Calculated properties

* Al₃NiEr₃Ge₂ (P-62m): r2SCAN rms electron velocity at the Fermi level 4.35 10⁵ m/s